According to r2SCAN on HSE06 geometries, the Ti–O complex (Ti$_\text{Al}$–O$_\text{N}$) in wurtzite AlN (charge 0, spin 1, about Cs symmetry, nucleus: Al with 4 N at 1.85 to 1.90 Å, 3.19 Å from the atom with the most spin) has a quadrupole coupling eQVzz/h of ²⁷Al of -3.79 MHz and a net spin on the atom (in its Voronoi cell) of 0.015 electrons.
According to r2SCAN+rVV10, a shorted capacitor of polar (Pca21) HfO2 (001) between Zr(0001) electrodes (8 cation planes thick, hcp Zr strained to fit the film, abrupt single-domain model, polarization counted from cubic fluorite) (remark: not checked against measurements) has a lower principal strain of the electrode to fit the film (positive if tensile) of -7.1 % and a higher principal strain of the electrode to fit the film (positive if tensile) of -6.8 %.
According to rev-vdW-DF2, the band of the antisymmetric Co-O stretch of O bonded to three Co and Mo (one mode per cell) at the reacting site after the step MoOCl4 → MoOCl3* + Cl* on bare cobalt (0001) substrate (0.8 nm² cell) (remark: the product may have lower forms) has a mean length of the stretching bonds of 1.977 Å.
According to HSE06 on r2SCAN geometries, an O atom (bonded to 2 In and 1 Ga; 2.89 Å from the defect) at an O vacancy holding two H (charge 0; as two H on metals; the missing O was bonded to 1 In and 2 Ga; nearest metals Ga at 1.9 Å, Ga at 2.0 Å, In at 2.5 Å, In at 3.1 Å and In at 3.3 Å) in amorphous In-Ga mixed oxide with a molar In-to-Ga ratio of 2:1 (remark: such values missed their lab check; a learned potential made the glass; the sign means little, as η is near 1) has a quadrupole coupling C_Q of ¹⁷O of 5.42 MHz.
At the ωB97M-V//r2SCAN+rVV10 level, the reaction Hf* + 4 F* + 4 Zn(C2H5)2(g) → Hf vacancy + Hf(C2H5)4(g) + 4 ZnF(C2H5)(g) at a top Hf atom (originally bonded to 6 F) on amorphous HfOF2 (1.39 nm² cell) (remark: r2SCAN+rVV10 missed its lab check on which materials etch; one site of one small amorphous model) shows an overall reaction energy per atom removed of 7.96 eV.
At the r²SCAN level, a Ga atom (with a share of the trapped electrons; neighbours O at 1.86, 1.90 and 1.93 Å; nearest metal In at 2.69 Å; 4.2 Å from the defect) at an O vacancy holding one H (charge -1; as H on metal; the missing O was bonded to 1 In, 1 Ga and 2 Zn; nearest metals Zn at 1.8 Å, Zn at 1.9 Å, Ga at 2.1 Å, In at 2.4 Å and In at 3.4 Å) in amorphous In-Ga-Zn oxide (In:Ga:Zn = 2:3:1) (remark: such values missed their lab check; a learned potential made the glass; metals trap two of the electrons, and in HSE06 such forms are almost never as stable as charge +1) shows a quadrupole coupling C_Q of ⁷¹Ga of -14.1 MHz and a field-gradient asymmetry η of 0.54.
At the PBEsol level, anti-site disordering in Ni$_{3}$Al [Pm$\bar{3}$m, #221] (long-range order parameter 0.00, where 1 is ordered and 0 random, begun with parallel moments) (remark: any ferromagnetism of this host is weak, and may not be real) shows a mean size of an atom's magnetic moment of 0.03 μB and a largest size of an atom's magnetic moment of 0.42 μB.
According to PBEsol on r2SCAN geometries, In migration by the vacancy mechanism in TaB2 [P6/mmm] (on Ta's site, paired with a vacancy of Ta) (remark: the same calculation in r2SCAN missed its lab check) has an activation energy of diffusion at a fixed vacancy concentration of 5.76 eV.
At the PBE0-D3(BJ)/SMD//B3LYP-D4 level, the aqueous oxidation of the Si-C bond in Si(OH)F$_{2}$-CH$_{2}$SiH$_{3}$, a cluster model of SiC or SiCO, by H$_{2}$SO$_{5}$ (3 further explicit waters, etchant at 1 mol/L, its parts already together, multistep oxidation) (remark: this method missed its lab check) shows a Gibbs energy barrier at 25 °C (largest rise from the reactants or any minimum reached first) of 118.7 kJ/mol and a log10 of the Eyring rate per bond in s⁻¹ (25 °C, 1 mol/L of preassociated etchant) of -8.0.
At the level of a mean-field microkinetic model on optB88-vdW//rev-vdW-DF2 (worse than guessing on published processes), rhodium thermal ALD on Rh(211), metal precursor [RhCl(CO)$_{2}$]2, second reactant O$_{3}$, third reactant H$_{2}$ (doses: 10 Pa for 2 s then 100 Pa for 10 s then 100 Pa for 10 s, with 5 s purges) (remark: this model missed its lab check; every site acts as a step edge in the model; the model has no sink for the precursor's carbon, so any that stays limits growth; no sign that the precursor is stable) shows a highest temperature of the ALD window (scanned from 50 to 400 °C) of 225 °C.
At the HISS level, the vacancy–Ga complex (V$_\text{In}$–Ga$_\text{Zn}$) in InGaZnO$_{4}$ [P2/m, #10] (with its cations ordered, on the In site with 6 O neighbours at a mean 2.19 Å, net spin 2 μB at charge 0 and 1 μB at charge -1) (remark: one charge is never the lowest (negative U); the same atoms are lower as another defect; from an extrapolated curve; such barriers missed their lab check, and real ones can be far lower) shows a classical capture barrier from the configuration-coordinate curves (electron capture at charge 0) of 0.22 eV.
According to DD-r2SCAN, Sn on Hf's site next to Y on Hf's site in monoclinic HfO2 [P21/c] (in its lowest form at each charge) (remark: not checked against measurements) has a relaxation volume (charge +1, Fermi level at the valence band top) of 9.9 Å³ and a relaxation volume (charge +1, Fermi level at the conduction band bottom) of 11.1 Å³.
According to rev-vdW-DF2//r2SCAN+rVV10, the reaction NH3(g) + C2H5* → NH2* + C2H6(g) (exchange with a surface group; the molecule's H atom bonds to the surface group's C atom, and the rest of the molecule stays on the surface) at a surface In atom on H/InN(0001), with the reaction site excluded from the H coverage (H on three top atoms in four, a neighbouring In bears H, 1.30 nm² cell) (remark: not checked against measurements) has an activation barrier (from the adsorbed state) of 1.38 eV, a transition-state energy (relative to the separated reactants) of -0.01 eV and a reverse barrier (from the adsorbed products) of 0.51 eV.
At the binary-encounter-Bethe (BEB) theory on G0W0 levels//ωB97X-D3(BJ) level, gaseous AsF2Br (name: bromodifluoroarsine) (remark: not checked against measurements) shows an electron energy at the peak of the ionization cross section of 81 eV.
According to r2SCAN on HSE06 geometries, the Sn–Mg complex (Sn$_\text{Si}$–Mg$_\text{Si}$) in low quartz (SiO$_{2}$) (charge -1, spin 1/2, about C1 symmetry, nucleus: Sn with 4 O at 1.90 to 1.93 Å, part of the defect, 1.93 Å from the atom with the most spin) (remark: HSE06, which gave the structure, may spread the hole too far) has a net spin on the atom (in its Voronoi cell) of -0.006 electrons.
According to r2SCAN+rVV10, a shorted MIM capacitor with a wurtzite Ga$_{0.67}$Sc$_{0.33}$N(0001) dielectric and Ag(111) electrodes (8 cation planes thick, ordered alloy with zigzag chains of the rarer cation, fcc Ag strained to fit the film, abrupt single-domain model) (remark: not checked against measurements) has a lower principal strain of the electrode to fit the film (positive if tensile) of -0.9 % and a higher principal strain of the electrode to fit the film (positive if tensile) of -0.9 %.
According to harmonic transition-state theory on RPBE//rev-vdW-DF2, the reaction Al(CH3)* → Al* + CH3* on Al/Cu-terminated θ-CuAl2(101) has a log10 of the forward rate constant in s⁻¹ (200 °C) of 1.7, a log10 of the forward rate constant in s⁻¹ (300 °C) of 3.4, a log10 of the forward rate constant in s⁻¹ (400 °C) of 4.6 and a log10 of the backward rate constant in s⁻¹ (300 °C, per site at unit coverages) of 6.0.
According to r²SCAN, an O atom (bonded to 1 Ga and 3 Zn; 2.94 Å from the defect) at interstitial H (charge -1; as a hydroxyl; nearest metals Ga at 2.5 Å, Ga at 2.6 Å, Zn at 2.6 Å, Zn at 2.9 Å and Zn at 3.4 Å) in amorphous Ga-Zn mixed oxide with a molar Ga-to-Zn ratio of 1:1 (remark: such values missed their lab check; a learned potential made the glass; metals trap two of the electrons; includes a lasting rearrangement of the glass) has a quadrupole coupling C_Q of ¹⁷O of 3.01 MHz and a field-gradient asymmetry η of 0.78.
At the HSE06 level, monoclinic (P21/c) HfO2 with Mg on 3.12% of the cation sites, compensating vacancies on 1.56% of the O sites and uncompensated vacancies on 3.12% of the O sites (stress-free, one quasi-random Hf31MgO61 cell) (remark: not checked against measurements) shows a theoretical band gap (counting any defect levels) of 1.81 eV.
At the r²SCAN level, interstitial H in amorphous In-Sn-Zn oxide (In:Sn:Zn = 1:1:1) (mean over O sites bonded to 2 In + 1 Zn) (remark: a learned potential made the glass; not checked against measurements) shows an energy relative to the average O site (charge +1) of -0.48 eV.
At the transition-state theory with Eckart tunneling on ωB97M-V//ωB97X-D3(BJ) level, the gas-phase protolysis MoI4 + CH3OH → Mo(CH3O)I3 + HI (remark: this method missed its lab check on rates) shows a log10 of the rate constant in cm³ molecule⁻¹ s⁻¹ (100 °C, high-pressure limit) of -17.3, a log10 of the rate constant in cm³ molecule⁻¹ s⁻¹ (200 °C, high-pressure limit) of -16.5, a log10 of the rate constant in cm³ molecule⁻¹ s⁻¹ (300 °C, high-pressure limit) of -16.0 and a log10 of the rate constant in cm³ molecule⁻¹ s⁻¹ (400 °C, high-pressure limit) of -15.6.
At the ωB97M-V/SMD//B3LYP-D4 level, H$_{3}$PO$_{4}$ attack on a Sn(OH)F$_{2}$-OSn(OH)$_{3}$ cluster representing SnO$_{2}$ with Sn–O bond rupture in aqueous medium (3 further explicit waters, etchant at 1 mol/L, a path on which the metal first binds the new group) (remark: this method missed its lab check; rough, as its top isn't a saddle; the metal has fewer neighbors than in many solids, so may react far more easily than its film; the metal may hold too few waters; ωB97M-V's barriers on metals are below measured ones; forms with a further bridge, which can be much lower, were left out) shows a Gibbs energy barrier at 25 °C (largest rise from the reactants or any minimum reached first) of 50.2 kJ/mol and a log10 of the Eyring rate per bond in s⁻¹ (25 °C, 1 mol/L of etchant) of 4.0.
According to B3LYP-D4/C-PCM, the third transition state in the aqueous cleavage of the Si-Ge bond of Si(OH)3-Ge(SiH3)3 (a cluster model of SiGe) by HF (3 further explicit waters, etchant at 1 mol/L, associative path; at this point: H transfer) has a Si-Ge distance (bond to the leaving group) of 4.525 Å and a magnitude of the imaginary frequency of 944 cm-1.
At the LDA level, zinc blende GaN with Mg on 4.17% of the cation sites and Ta on 2.08% of the cation sites (stress-free, one quasi-random Ga45Mg2TaN48 cell) (remark: not checked against measurements) shows an energy relative to the wurtzite phase of 22.3 meV per formula unit.